Computed values

KGeSiH (Pmn21) by r²SCAN → crystal density 2.75 g/cm3, cohesive energy 3.11 eV per atom
SrCaAs2O7 (P21/c) by r²SCAN → crystal density 3.84 g/cm3, signed distance to the hull of all other phases (positive above) 17 meV per atom, cohesive energy 4.95 eV per atom
Li2CaSiO4 (lithium calcium orthosilicate) (I-42m) by r²SCAN → crystal density 2.96 g/cm3, signed distance to the hull of all other phases (positive above) -18 meV per atom
Pb2(BO3)F (P321) by r2SCAN+rVV10 → crystal density 7.74 g/cm3, signed distance to the hull of all other phases (positive above) 48 meV per atom, cohesive energy 5.17 eV per atom
ScInS2 (R-3m) by r²SCAN → crystal density 4.10 g/cm3, cohesive energy 4.58 eV per atom
TiPN3 (P21) by r²SCAN → crystal density 3.01 g/cm3, cohesive energy 5.40 eV per atom
Cd3In2Te6 (R3) by r²SCAN → crystal density 5.54 g/cm3, signed distance to the hull of all other phases (positive above) 18 meV per atom, cohesive energy 2.48 eV per atom
Sc6Rh30Ge19 (P-6) by r²SCAN → crystal density 9.35 g/cm3, signed distance to the hull of all other phases (positive above) 13 meV per atom, cohesive energy 5.47 eV per atom, DOS at the Fermi level 0.36 per eV per atom
V6ON (R-3), spin polarisation off by r²SCAN → crystal density 6.18 g/cm3, cohesive energy 5.36 eV per atom, DOS at the Fermi level 0.756 per eV per atom
La3Si2O8Cl (C2/c) by r²SCAN → crystal density 5.08 g/cm3, signed distance to the hull of all other phases (positive above) -11 meV per atom, cohesive energy 6.73 eV per atom
Sc2CoSi (Fm-3m) by r²SCAN → crystal density 4.41 g/cm3, signed distance to the hull of all other phases (positive above) 106 meV per atom, cohesive energy 4.90 eV per atom, DOS at the Fermi level 0.31 per eV per atom
Mg2Zn3Ga (P63/mmc) by r²SCAN → crystal density 5.29 g/cm3, signed distance to the hull of all other phases (positive above) 24 meV per atom, cohesive energy 1.92 eV per atom, DOS at the Fermi level 0.24 per eV per atom